Calculated properties

LAK on r2SCAN geometries predicts that an O atom (neighbours Zn at 1.97 Å (which has 4 O), In at 2.10 Å (5 O), In at 2.14 Å (5 O), In at 2.62 Å (5 O); 2.54 Å from the defect) at an O vacancy holding two H (charge 0; as two H on metals; the missing O was bonded to 3 In and 1 Zn; nearest metals Zn at 1.9 Å, In at 2.1 Å, In at 2.2 Å, In at 2.7 Å and Zn at 3.2 Å) in amorphous In-Zn-O with In:Zn = 1:1 (remark: such values missed their lab check; a learned potential made the glass) has a quadrupole coupling C_Q of ¹⁷O of 3.56 MHz and a field-gradient asymmetry η of 0.75.
r2SCAN predicts that Cu_Ni at the Σ11 (113)[11̄0] symmetric tilt grain boundary in CaF2-type NiSi₂ (lowest-energy site, one solute atom per 0.72 nm²) has a shortest Cu-Si distance from the solute of 2.30 Å, a Bader charge of the Cu solute of -0.56 e and a Voronoi volume of the Cu solute of 12.8 Å³.
r2SCAN+rVV10 gives a surface Si atom (bonded to 4 Ni and Si, and to O of the adsorbate; 0.1 Å above the adsorbate-free surface's top heavy atom) beside reacted N2O (split into N2 (on Ni) and O (on Si)) on pristine NiSi(010) in the Pnma setting with b as the smallest lattice parameter (0.89 nm⁻² coverage) (remark: the thin slab distorts; the surface is metastable, as it has a lower form; other products may be lower) a shortest bond length Si-Ni of 2.29 Å, a longest bond length Si-Ni of 2.42 Å, a bond length Si-Si of 2.48 Å and a bond length Si-O (to the adsorbate) of 1.70 Å.
scalar-relativistic ωB97M-V predicts that an isolated neutral P–Ge atom pair (lowest potential curve found, separated-atom asymptote set to zero) (remark: not checked against measurements) has an interaction energy (1.1 Å apart) of 47.69 eV, an interaction energy (1.2 Å apart) of 30.53 eV, an interaction energy (1.3 Å apart) of 18.67 eV, an interaction energy (1.4 Å apart) of 10.51 eV, an interaction energy (1.5 Å apart) of 5.010 eV and an interaction energy (1.6 Å apart) of 1.421 eV.
PBEsol ΔSCF on r2SCAN+rVV10 geometries predicts that a surface O atom (bonded to H and 2 Al, and to Hf of the adsorbate; donating 2 H bonds to O; 0.1 Å above the adsorbate-free surface's top heavy atom; one of 2 alike) beside the adsorbed product of the step O-H* + Hf(NEtMe)4 → O-Hf(NEtMe)3* + HNEtMe on hydroxylated α-Al2O3(0001), with 15.3 bridging OH per nm² (coverage 0.73 per nm²) (remark: its lab check passed, but had no case like this; the product may have lower forms) has a core-level O 1s binding energy (from the vacuum level of the adsorbate-free surface, calibrated to one measured line) of 535.61 eV and a core-level O 1s binding-energy shift (relative to the substrate's own line) of 1.27 eV.
r2SCAN gives an O atom (bonded to 2 In and 2 Zn; to 2 In and 1 Zn without the defect; 3.48 Å from the defect) at an O vacancy (charge 0; the missing O was bonded to 2 In and 2 Zn; nearest metals Zn at 1.5 Å, In at 1.9 Å, In at 2.4 Å, Zn at 2.6 Å and Zn at 3.0 Å) in amorphous In-Zn-O with In:Zn = 1:3 (remark: not checked against measurements; a learned potential made the glass; it may ionize in a larger cell; includes a lasting rearrangement of the glass; with the core hole its sign may differ) an initial-state O 1s binding-energy shift (relative to its element's mean in the defect-free film) of -0.57 eV and an initial-state O 1s binding-energy shift (relative to the same atom without the defect) of 0.17 eV.
r2SCAN+rVV10 predicts that tetragonal (P42/nmc) ZrO2 with Ba on 3.12% of the cation sites and Nb on 6.25% of the cation sites (stress-free, one quasi-random Zr29Nb2BaO64 cell) (remark: the tetragonal cell is distorted, and is tetragonal only on average; the cell is held, and may deform if free) has a mean Born effective charge of Nb of 6.16 e, a mean Born effective charge of Zr of 5.46 e, a mean Born effective charge of Ba of 2.86 e and a mean Born effective charge of O of -2.71 e.
HSE06 gives the point defect Au_Hf in ferroelectric orthorhombic hafnium dioxide a distance from the Au atom to its nearest neighbour, O (charge +1) of 1.97 Å, a displacement of the Au atom from the lattice site (charge +1) of 0.33 Å, a distance from the Au atom to its nearest neighbour, O (charge 0) of 1.99 Å, a displacement of the Au atom from the lattice site (charge 0) of 0.29 Å, a distance from the Au atom to its nearest neighbour, O (charge -1) of 1.98 Å and a displacement of the Au atom from the lattice site (charge -1) of 0.26 Å.
PBEsol predicts that ytterbium-doped tetragonal Hf₀.₅Zr₀.₅O₂ (space group P42/nmc) with Yb on 6.25% of its cation sites and compensating vacancies on 1.56% of its O sites (relaxed lattice parameters and positions (zero stress), one Hf₁₅Zr₁₅Yb₂O₆₃ SQS, no configurational averaging) (remark: not checked against measurements) has a shortest edge of the pseudocubic cell of 5.069 Å, a middle edge of the pseudocubic cell of 5.075 Å and a longest edge of the pseudocubic cell of 5.150 Å.
r2SCAN+rVV10 gives a C atom (in C5O5W; bonded to O and W; one of 5 alike) of reacted W(CO)6 (split into C5O5W (on Si) and CO (on Si)) on bare Si(100) slab with p(2×2) dimer buckling (0.85 nm⁻² coverage) (remark: other products may be lower) a bond length C-O of 1.15 Å, a bond length C-W of 2.04 Å and a height above the adsorbate-free surface's top heavy atom of 2.0 Å.
r2SCAN+rVV10 gives HfCp(NMe2)3 adsorbed on fluorinated β-Ga2O3(010), with 2.9 terminal F and 8.7 bridging F per nm² (coverage 0.73 per nm², intact) (remark: the surface is metastable, as it has a lower form) a net Bader charge on the adsorbate of 0.50 e and a vacuum level shift on adsorption of -1.79 eV.
HSE06 + one-dimensional multiphonon theory gives Ag on Ga's site in InGaZnO4 (space group P2/m) (with its cations ordered, net spin 1 μB at charge +1 and 0 μB at charge 0) (remark: other routes probably dominate; such values missed their lab check badly, and real capture can be far faster) a direct multiphonon capture cross-section at 300 K (hole capture at charge 0) of 3.3e-18 cm², a direct multiphonon capture cross-section at 150 K (hole capture at charge 0) of 1.5e-18 cm², a direct multiphonon capture cross-section at 450 K (hole capture at charge 0) of 4.6e-18 cm², a direct multiphonon capture coefficient at 300 K (hole capture at charge 0) of 2.7e-11 cm³/s and an activation energy of the capture cross-section near 300 K (hole capture at charge 0) of 0.03 eV.
HSE06 on r2SCAN+rVV10 geometries gives perovskite SrTiO3 ((110) film at +2% biaxial strain, space group Cc) (remark: not checked against measurements) a calculated band gap of 3.68 eV.
transition-state theory on optB88-vdW//r2SCAN+rVV10 gives H2 adsorbed on TiN(111), with a full layer of O in the places of the next N, and H on one O in three, carrying the product of O-H* + RuO4 → O* and (RuO4·H)* (0.93 nm² supercell, gas pressure 10 Pa) (remark: not checked against measurements; a structure isn't fully relaxed; includes a rearrangement of the surface; the adsorbed molecule has a nearly broken bond; the reference surface relaxed to a lower form) a log10 of the equilibrium fractional coverage by the intact molecule, ignoring reactions (250 °C) of -2.3.
dielectric-dependent range-separated hybrid r2SCAN gives free-standing single layer of 1T-PtSe₂ with one adsorbed platinum atom a most stable charge with Fermi level in mid gap of 0.00 e, a highest stable charge of 1 e and a lowest stable charge of -1 e.
rev-vdW-DF2//r2SCAN+rVV10 gives the reaction HfCpCl3 → Hf(C5H5)Cl2* + Cl* (HfCpCl3 = trichloro(cyclopentadienyl)hafnium) on hydroxylated monoclinic ZrO2(-111), with 4.5 bridging OH per nm² (1.33 nm² cell) (remark: r2SCAN+rVV10 missed its lab check on barriers) a transition-state energy (relative to the separated reactants) of -1.71 eV.
rev-vdW-DF2//r2SCAN+rVV10 gives the reaction Hf(NMe2)4 → Hf(NMe2)3* + NMe2* (Hf(NMe2)4 = tetrakis(dimethylamido)hafnium) at a full inhibitor layer of 3-hexyne (bound by hexyne → C6H9* + ½ H2; 2.7 per nm²) on bare copper(111) (lateral cell area: 1.48 nm²) (remark: not checked against measurements; an unconfirmed saddle) a transition-state energy (relative to the separated reactants) of 1.64 eV and an activation barrier (from the adsorbed state) of 2.19 eV.
r2SCAN+rVV10 predicts that cerium-doped HfO₂ in the polar Pca2_1 phase, Ce on 6.25% of cation sites ((111)-oriented film, ε = +2% (biaxial), one Hf₃₀Ce₂O₆₄ special quasirandom structure, monodomain, x1 along the long cell axis, x3 along P referenced to fluorite) (remark: not checked against measurements) has an elastic constant C11 of 312 GPa, an elastic constant C22 of 387 GPa, an elastic constant C33 of 381 GPa, an elastic constant C23 of 119 GPa, an elastic constant C13 of 84 GPa and an elastic constant C12 of 115 GPa.
r2SCAN+rVV10 predicts that HfCl₄ on the (101) surface of α-cristobalite SiO₂ carrying 4.9 Cl atoms per nm² (non-dissociative adsorption, θ = 0.61 nm⁻²) has a shortest bond from adsorbate Hf to surface Cl of 3.13 Å and a largest change in Hf-Cl bond length on adsorption of 0.021 Å.
HSE06 predicts that the point defect P_Al in aluminium nitride has a distance from the P atom to its nearest neighbour, N (charge +2) of 1.69 Å, a displacement of the P atom from the lattice site (charge +2) of 0.01 Å, a distance from the P atom to its nearest neighbour, N (charge 0) of 1.77 Å, a displacement of the P atom from the lattice site (charge 0) of 0.08 Å, a distance from the P atom to its nearest neighbour, N (charge -2) of 1.83 Å and a displacement of the P atom from the lattice site (charge -2) of 0.58 Å.
HSE06 on r2SCAN geometries gives an O atom (neighbours Ga at 1.90 Å (which has 3 O), Ga at 2.14 Å (4 O), In at 2.19 Å (6 O), In at 2.37 Å (6 O); 2.61 Å from the defect) at an O vacancy (charge 0; the missing O was bonded to 1 In and 2 Ga; nearest metals Ga at 1.6 Å, Ga at 1.9 Å, In at 2.0 Å, Ga at 3.2 Å and In at 3.2 Å) in amorphous In-Ga-O with In:Ga = 3:1 (remark: such values missed their lab check; a learned potential made the glass) a quadrupole coupling C_Q of ¹⁷O of -2.65 MHz and a field-gradient asymmetry η of 0.18.
HSE06 predicts that B on Se's site in free-standing monolayer 2H-WSe2 (remark: a lower bound, as the guest's own compounds aren't counted; not checked against measurements) has a formation energy when neutral (W-rich, with B from α-B) of 2.57 eV and a formation energy when neutral (Se-rich, with B from α-B) of 3.54 eV.
LAK on r2SCAN geometries gives an O atom (bonded to 3 In and 1 Zn; 3.23 Å from the defect) at an O vacancy holding two H (charge +2; as one H on metal and a hydroxyl; the missing O was bonded to 4 In; nearest metals In at 2.1 Å, In at 2.2 Å, In at 2.7 Å, In at 3.1 Å and In at 3.5 Å) in amorphous In-Zn-O with In:Zn = 2:1 (remark: such values missed their lab check; a learned potential made the glass) a quadrupole coupling C_Q of ¹⁷O of -0.91 MHz.
r2SCAN + harmonic transition-state theory gives an O vacancy near the interface of amorphous SiO2 on amorphous InGaZnO4 (model 2) (0.5 Å into the amorphous SiO2 from interface 2, total charge +2, reaction: H in the O vacancy + H on a nearby anion → the vacancy + H2) (remark: one path at one site in one model; the reactants have a lower arrangement; only H's modes are counted; no tunnelling; not checked against measurements) a kinetic isotope effect on the forward rate, hydrogen over deuterium (at 125 °C) of 2.9 and a kinetic isotope effect on the forward rate, hydrogen over deuterium (at 400 °C) of 2.0.
RPBE//rev-vdW-DF2 gives the decomposition of surface-bound RuOF to surface-bound RuF and oxygen adatom on Ru(0001) an activation barrier from the adsorbed reactant of 0.32 eV.
PBE0-D3(BJ)/SMD//B3LYP-D4 gives HF-promoted Si–N hydrolysis of the silicon nitride model cluster Si(NHSiH₃)₂(OH)-NHSiH₃ in water (extra explicit waters: 3, etchant: 1 M, mechanism: associative) (remark: this method missed its lab check; the change with temperature is unreliable; ωB97M-V's Si-N barriers are far below those from measured etch rates) a log10 of the Eyring rate per bond in s⁻¹ (80 °C, 1 mol/L of etchant) of 1.2.
PBEsol on rescaled r2SCAN geometries gives the Cu_Al–Ti_Al defect pair in aluminium (space group Fm3̄m) (cell with 108 lattice sites, actual separation 4.85 Å, nominal site separation 4.88 Å, 2 mutual host neighbours) (remark: the same calculation in r2SCAN missed its lab check on indium's pairs in Cu and Ag; takes r2SCAN's k-mesh correction, which is too large for this functional; may not be converged with the k-mesh) a binding energy (positive if they attract) of 0.068 eV.
PBE0-D3(BJ) gives the gas-phase reaction Ti(CH3)2Cp2 → Ti(CH2)Cp2 + CH4 (remark: not checked against measurements) a reaction enthalpy at 298 K of 88.3 kJ/mol and a reaction entropy at 298 K and 1 bar of 135 J/(mol K).
PBE0-D3(BJ)//ωB97X-D3(BJ) predicts that the gas-phase dissociative ionization e⁻ + GeF(dmamp) → Ge(dmamp)⁺ + F + 2 e⁻ (dmamp: 1-dimethylamino-2-methyl-2-propoxo) (remark: not checked against measurements) has a thermochemical threshold energy at 0 K of 10.74 eV.
r2SCAN+rVV10 predicts that a single Co adatom at a B step (with a triangular microfacet) of Rh(111) (remark: this method missed its lab check on metal adatoms; the slab's magnetism may be an artefact) has an adsorption energy at the step's foot, from the free atom (negative if bound) of -4.633 eV.
ωB97M-V//ωB97X-D3(BJ) gives gaseous W(CO)4(N2) (name: tetracarbonyl(dinitrogen)tungsten) a W 5d share of the orbital emptied by vertical ionization of 65 %, a O 2p share of the orbital emptied by vertical ionization of 18 %, a C 2p share of the orbital emptied by vertical ionization of 10 %, a N 2p share of the orbital emptied by vertical ionization of 5 % and a root-mean-square radius of the orbital emptied by vertical ionization of 1.9 Å.
harmonic transition-state theory on optB88-vdW//rev-vdW-DF2 predicts that IrH(PF₃)(a) → IrH(a) + PF₃(a), IrAl(110), Al/Ir termination (remark: the same calculation in rev-vdW-DF2 missed its lab check on barriers; only an estimate, as no saddle converged) has a log10 of the forward rate constant in s⁻¹ (200 °C) of 0.4, a log10 of the forward rate constant in s⁻¹ (300 °C) of 2.4, a log10 of the forward rate constant in s⁻¹ (400 °C) of 3.9 and a log10 of the backward rate constant in s⁻¹ (300 °C, per site at unit coverages) of 5.4.